Calculated properties

crystal  space group  method  remark  magnetic moment [μB per atom]
KPd$_2$Br$_5$  No. 43  r2SCAN+rVV10  -  0.0
Sr$_2$LuUO$_6$  No. 14  r2SCAN+U  the magnetic order is undecided  0.1
ThClF$_3$  No. 166  DFT-HSE06  -  0.0
Pr$_2$Fe$_2$O$_3$Se$_2$  No. 139  DFT-r2SCAN  4f moments left out  0.0
FrFeF$_3$  No. 20  r2SCAN+U  -  0.0
KAu  No. 221  rev-vdW-DF2  -  0.0
Rb$_2$NpF$_6$  No. 63  DFT-r2SCAN  -  0.0
Ag$_3$O  No. 162  optB86b-vdW  -  0.0
AgNO$_2$  No. 44  optB86b-vdW  -  0.0
Hf$_2$Co  No. 140  DFT-PBE  -  0.0
AlCr2VO6  R3  r2SCAN+rVV10  -  0.2
Li$_2$BeOF$_2$  No. 36  PBE0  -  0.0
ZnWMoO$_7$  No. 11  DFT-r2SCAN  -  0.0
PdIF  Pca21  rev-vdW-DF2  -  0.0
Rb$_2$KAlF$_6$  No. 87  DFT-PBE  -  0.0
K$_2$PdS$_2$  No. 71  r2SCAN+rVV10  -  0.0
Hf2PbB  P63/mmc  DFT-r2SCAN  -  0.0
Fe$_3$NiSb$_4$  No. 194  DFT-r2SCAN  -  0.2
LiNiGa$_2$  No. 225  DFT-r2SCAN  -  0.0
V3B  Pm-3n  DFT-r2SCAN  -  0.3
BaHg2F6  I4/mmm  DFT-r2SCAN  -  0.0
Li$_2$Y$_3$CuGe$_3$  No. 38  DFT-r2SCAN  -  0.0
Ra$_2$VSi$_2$O$_7$Cl  No. 100  r2SCAN+U  -  0.0
YPtP  No. 194  DFT-r2SCAN  -  0.0
La2TeBr2  R-3m  r2SCAN+rVV10  -  0.0
Ho3Ag4Sb4  P-43m  DFT-r2SCAN  4f moments left out  0.0
Cs$_2$TeAt$_6$  No. 225  r2SCAN+rVV10  -  0.0
β-MnS  F-43m  DFT-HSE06  -  0.0
KGa3O5  R32  DFT-r2SCAN  -  0.0
AgTi$_2$S$_4$  No. 227  DFT-r2SCAN  -  0.1
SrAuTeF  No. 67  r2SCAN+rVV10  -  0.0
K2NiF4-type Ba$_2$ZrO$_4$  -  r2SCANh  -  0.0